Computed values

1. cubic Cu (Fm-3m, no. 225), Co impurity on the (111) surface, Co_ad attached to the A step, unreconstructed (557) vicinal with 12.4 Å wide terraces, step coverage 1 Co per 7.6 Å: LDA on rescaled PBEsol geometries local magnetic moment on Co 1.6 μB